First-principles data

formula, system, functional, remark, result
ZrPd3 in contact with GaN(0001), -, r2SCAN with HSE06 band edges, this method failed its lab check, n-type barrier height 1.16 eV; p-type barrier height 2.00 eV
L10 NbIr(100)/cubic ZnGa2O4(100) Schottky contact, -, r2SCAN+rVV10 with HSE06 band edges, this method failed a lab check: a barrier's change between two metals on one substrate, n-type barrier height 0.83 eV; p-type barrier height 3.59 eV
YPd3 in contact with GaAs(100), -, r2SCAN with HSE06 band edges, this method failed its lab check, n-type barrier height 0.73 eV; p-type barrier height 0.50 eV
P63/m Nb3Te4(10-10) on R-3m NaHoS2(10-14), -, r2SCAN+rVV10 with HSE06 band edges, this method failed a lab check: a barrier's change between two metals on one substrate; 4f levels left out, n-type barrier height 0.74 eV; p-type barrier height 2.37 eV
Pm-3m ScPt3(100) on Amm2 BaTiO3(100), -, r2SCAN+rVV10 with HSE06 band edges, this method failed a lab check: a barrier's change between two metals on one substrate, n-type barrier height 0.42 eV; p-type barrier height 3.09 eV
W2B on 6H-SiC(000-1), -, r2SCAN with HSE06 band edges, this method failed its lab check, n-type barrier height 1.11 eV; p-type barrier height 1.80 eV
Al-for-Ge/Si substitution at the C49-phase TiSi2(010)/Si0.5Ge0.5(001) interface, areal density 1.62 × 10¹⁴ cm⁻², r²SCAN, a nearly equal site gives another shift; the Fermi level reaches a band edge; an idealized interface; this method failed its lab check, n-type SBH 0.61 eV; Schottky barrier height for holes -0.02 eV
Au(111)–BaSO4(001) interface, -, r2SCAN+rVV10 with HSE06 band edges, -, n-type barrier height 4.84 eV
Pm-3m ZrRh3(100) on Pbca PdS2(001), -, r2SCAN+rVV10 with HSE06 band edges, this method failed a lab check: a barrier's change between two metals on one substrate, n-type barrier height 0.47 eV; p-type barrier height 0.44 eV
hexagonal Ti2InN(0001)/γ-AgI(111)B Schottky contact, -, r2SCAN+rVV10 with HSE06 band edges, this method failed a lab check: a barrier's change between two metals on one substrate, n-type barrier height 0.64 eV; p-type barrier height 1.63 eV
P6422 TaSi2(10-10) on P-1 Te3SeO8(001), -, r2SCAN+rVV10 with HSE06 band edges, this method failed a lab check: a barrier's change between two metals on one substrate, n-type barrier height 2.06 eV; p-type barrier height 1.85 eV
tetragonal MnPd(110)/α-GaGeTe(0001) Schottky contact, -, r2SCAN+rVV10 with HSE06 band edges, this method failed a lab check: a barrier's change between two metals on one substrate, n-type barrier height 0.33 eV; p-type barrier height 0.47 eV
IrGa in contact with InAlAs2(110), -, r2SCAN with HSE06 band edges, this method failed its lab check, n-type barrier height 0.45 eV; p-type barrier height 0.91 eV
Pd5In3 in contact with Si(111), -, r2SCAN with HSE06 band edges, this method failed its lab check, n-type barrier height 0.64 eV; p-type barrier height 0.47 eV
a-Si0.9P0.1O2.05/SiGe, -, r2SCAN with hybrid band edges, a learned potential made the glass; this method failed its lab check, conduction band offset (Si0.9P0.1O2.05 relative to SiGe) 3.314 eV; valence band offset (barrier for holes) 5.525 eV
tetragonal TiAl(101)/orthorhombic MoO3(100) Schottky contact, -, r2SCAN+rVV10 with HSE06 band edges, this method failed a lab check: a barrier's change between two metals on one substrate, n-type barrier height 0.17 eV; p-type barrier height 3.03 eV
TaGe2 in contact with ZnTe(110), -, r2SCAN with HSE06 band edges, this method failed a lab check: a barrier's change between two contacts on one III–V crystal; this method failed a lab check: a barrier's change between two nitrides or other such compounds on Si or Ge, n-type barrier height 1.16 eV; p-type barrier height 0.80 eV
R-3m PdCoO2(0001) on P63/mmc BN(0001), -, r2SCAN+rVV10 with HSE06 band edges, this method failed a lab check: a barrier's change between two metals on one substrate, n-type barrier height 2.13 eV; p-type barrier height 3.39 eV
TiN(001)–LaPO4(001) interface, -, r2SCAN+rVV10 with HSE06 band edges, -, n-type barrier height 2.07 eV
hexagonal Ti2AlC(0001)/tetragonal SrS2(100) Schottky contact, -, r2SCAN+rVV10 with HSE06 band edges, this method failed a lab check: a barrier's change between two metals on one substrate, n-type barrier height 1.43 eV; p-type barrier height 0.95 eV
cubic Pd3Sn(110)/TiO2(112) [I4_1/amd] Schottky contact, -, r2SCAN+rVV10 with HSE06 band edges, this method failed a lab check: a barrier's change between two metals on one substrate, n-type barrier height 0.26 eV; p-type barrier height 3.33 eV
YS in contact with 6H-SiC(000-1), -, r2SCAN with HSE06 band edges, this method failed its lab check, n-type barrier height 2.74 eV; p-type barrier height 0.17 eV
Os in contact with BeTe(110), -, r2SCAN with HSE06 band edges, this method failed a lab check: a barrier's change between two contacts on one III–V crystal; this method failed a lab check: a barrier's change between two nitrides or other such compounds on Si or Ge, n-type barrier height 1.46 eV; p-type barrier height 0.95 eV
Bi(0001) on ScN(001) (rock salt structure), -, r2SCAN+rVV10 with HSE06 band edges, -, n-type barrier height 0.34 eV
LaGa2 in contact with β-Ga2O3(001), -, r2SCAN with HSE06 band edges, this method failed its lab check, n-type barrier height 0.01 eV; p-type barrier height 4.18 eV
tetragonal Mo5Si3(110)/orthorhombic CrSBr(001) Schottky contact, -, r2SCAN+rVV10 with HSE06 band edges, this method failed a lab check: a barrier's change between two metals on one substrate, n-type barrier height 0.35 eV; p-type barrier height 1.38 eV
β′-NbRu(101)/orthorhombic Sb2S3(100) Schottky contact, -, r2SCAN+rVV10 with HSE06 band edges, this method failed a lab check: a barrier's change between two metals on one substrate, n-type barrier height 0.55 eV; p-type barrier height 1.23 eV
Pb(111)–HfSiO4(100) interface, -, r2SCAN+rVV10 with HSE06 band edges, -, n-type barrier height 2.22 eV
"ReSi on Si(111), with segregated Ir", -, r2SCAN with HSE06 band edges, this method failed its lab check, n-type barrier height 0.64 eV; p-type barrier height 0.48 eV
bcc Ta(110)/orthorhombic MgB7(010) Schottky contact, -, r2SCAN+rVV10 with HSE06 band edges, this method failed a lab check: a barrier's change between two metals on one substrate, n-type barrier height 0.85 eV; p-type barrier height 1.31 eV
delafossite PtCoO2(0001)/rhombohedral Y6WO12(10-11) Schottky contact, -, r2SCAN+rVV10 with HSE06 band edges, this method failed a lab check: a barrier's change between two metals on one substrate, n-type barrier height 1.17 eV; p-type barrier height 3.25 eV
ZrNi3 on GaN(10-10), -, r2SCAN with HSE06 band edges, this method failed its lab check, n-type barrier height 1.10 eV; p-type barrier height 2.05 eV